DFT results

| crystal | system | functional | remark | log K at 25 °C |
|---|---|---|---|---|
| the aqueous equilibrium [WO3(OH)]⁻ + C7H6O3 ⇌ [WO2(C7H4O3)(OH)(H2O)]⁻ | ligand, in any protonation state: salicylate | ωB97M-V/C-PCM//B3LYP-D4 with no outer waters | not checked against measurements, and ωB97M-V/SMD's mean absolute error on binding constants is 9.3 log units | 4.3 |